[PBEsol] BaCaRu2O6 in Pmn21, at 7.5 GPa: computed band gap = 0.00 eV
[PBEsol] calcium carbide-II: computed band gap = 1.73 eV
[TM] Al1 Hf1 Ni1 Pd1 in P-6m2, #187: computed band gap = 0.00 eV
[GLLB-SC] Ba1 F6 Pb1 Sr1 in Imm2, #44, -1% uniaxial strain along [100]: computed band gap = 8.34 eV
[r²SCAN] Au3 Ga6 Pd1 in P3m1, #156: computed band gap = 0.00 eV
[r²SCAN+rVV10] Nb3 Se1 in Pm-3n, #223: computed band gap = 0.00 eV
[LAK] Ag1 Ba1 Bi1 Sr1 in F-43m, #216, -2% biaxial strain in the (111) plane: computed band gap = 0.00 eV
[HSE06+D3] C4H5ClN2O4 in P21/c, #14, at 3 GPa: computed band gap = 4.82 eV